First-principles data

We ran MACE-MPA-0 (machine-learned potential) on SrCa3Pb2Ti2O12 (#81) (remark: doubtful: the cell and its end members may not have kept one structure) and found that its excess enthalpy over a mechanical mixture of I4/m Sr2PbTiO6 and I4/m Ca2PbTiO6 is 0.932 meV per atom.
We ran PBEsol+U on Sr3CaPb2Ti2O12 (#81) (remark: doubtful: it includes the strain energy of another functional's geometry) and found that its excess enthalpy over a mechanical mixture of I4/m Sr2PbTiO6 and I4/m Ca2PbTiO6 is 2.425 meV per atom.